Task: estimate the HSE06 result for In5GaAl4P6Sb4 (Cm) (remark: doubtful: it includes the strain energy of another functional's geometry).
Answer: excess enthalpy over a mechanical mixture of R3m In3Al2P3Sb2 and R3m Ga3Al2P3Sb2 12.92 meV/atom